DFT results

According to PBEsol+U, V4CaO9 in P4/n has a highest polar longitudinal optical phonon frequency of 1059 cm⁻¹. According to r2SCAN, CaTiS3O12 in R3c has a highest polar longitudinal optical phonon frequency of 1326 cm⁻¹. At the r2SCAN+U and PBEsol+U level, UNCl in P4/nmm shows a highest polar longitudinal optical phonon frequency of 618 cm⁻¹. According to r2SCAN, In3AsO7 in C2221 has a highest polar longitudinal optical phonon frequency of 860 cm⁻¹. At the r2SCAN+U and HSE06 level, InNi2SbO6 in R3 shows a highest polar longitudinal optical phonon frequency of 699 cm⁻¹. According to r2SCAN and PBEsol+U, BaCe2MnS5 in I4/mcm has a highest polar longitudinal optical phonon frequency of 400 cm⁻¹. According to r2SCAN, AgYF4 in P4/mmm has a highest polar longitudinal optical phonon frequency of 442 cm⁻¹. According to r2SCAN+rVV10 and PBEsol+U, CrPSe4 in C2/m has a highest polar longitudinal optical phonon frequency of 465 cm⁻¹. At the r2SCAN level, Sr2InSbO6 in P21/c shows a highest polar longitudinal optical phonon frequency of 726 cm⁻¹. At the r2SCAN level, huntite-type yttrium gallium borate in R32 shows a highest polar longitudinal optical phonon frequency of 1442 cm⁻¹. According to r2SCAN, Cu2CaGeS4 in I-42m has a highest polar longitudinal optical phonon frequency of 411 cm⁻¹. At the r2SCAN level, ZnRb2H4 in Pnma shows a highest polar longitudinal optical phonon frequency of 1559 cm⁻¹. According to r2SCAN+U and HSE06, KCrO2 in R-3m has a highest polar longitudinal optical phonon frequency of 646 cm⁻¹. According to r2SCAN, Cu4HfSe4 in I-42m has a highest polar longitudinal optical phonon frequency of 272 cm⁻¹. According to r2SCAN and HSE06, GdLiO2 in Pnma has a highest polar longitudinal optical phonon frequency of 703 cm⁻¹. According to r2SCAN, ordered Mg0.5Cd0.5S in P-4m2 has a highest polar longitudinal optical phonon frequency of 390 cm⁻¹. At the r2SCAN level, CaBiVO5 in Pbca shows a highest polar longitudinal optical phonon frequency of 949 cm⁻¹. According to r2SCAN, BiAg3S3 in R3c has a highest polar longitudinal optical phonon frequency of 307 cm⁻¹. At the r2SCAN+U and HSE06 level, Sr2V3O8 in C2/m shows a highest polar longitudinal optical phonon frequency of 838 cm⁻¹. According to r2SCAN, PdZn2O4 in Imma has a highest polar longitudinal optical phonon frequency of 664 cm⁻¹. According to r2SCAN, cubic CaSiO3 perovskite in Pm-3m has a highest polar longitudinal optical phonon frequency of 900 cm⁻¹. According to r2SCAN, Be3K4O5 in C2/c has a highest polar longitudinal optical phonon frequency of 1204 cm⁻¹. At the r2SCAN level, Rb3AuSn4 in Pmmn shows a highest polar longitudinal optical phonon frequency of 183 cm⁻¹. At the r2SCAN level, TiLa2CaO6 in P21/c shows a highest polar longitudinal optical phonon frequency of 654 cm⁻¹.